{"compound": "Ca2MgHg4Ga3", "space_group": "P-4m2", "system": "on the lattice of Ca2MgAu4Ga3", "method": "r2SCAN", "D(E) averaged from about 0.2 eV below to about 0.2 eV above EF [states/eV per atom]": 0.369}